First-principles data

Formula & Case & Method & Remark & In-plane 2D polarization [pC/m] & Effective charge of a metal atom over its polar displacement [e] \\
\hline
single layer of SnS-type SnSe & zigzag-direction strain of +4%, laterally clamped, geometry optimization from a polar state & HSE06 on r2SCAN+rVV10 geometries & not checked against measurements & 289 & 4.4 \\